{"compound": "α-cristobalite SiO2(101) with 4.9 single silanols per nm²", "system": "band of the O-H stretch of OH bonded to Hf (the highest in wavenumber of 3 such; one mode per cell) at the reacting site before the step Hf-O-H* + SiH(NMe2)3 → Hf-O-SiH(NMe2)2* + HNMe2 (earlier: HfCl4 binds at O-H and loses Cl as HCl, then H2O replaces the grafted group's Cl with OH, releasing HCl (three times)), 1.6 nm² cell", "method": "rev-vdW-DF2", "remark": "such values missed their lab check in r2SCAN+rVV10", "harm. freq. [1/cm]": 3804}